With PBEsol, we obtain for GaAl₃N₃As (space group P3m1) a density of electronic states g(E) within roughly 0.2 eV on either side of the Fermi level of 0.152 states/eV per atom.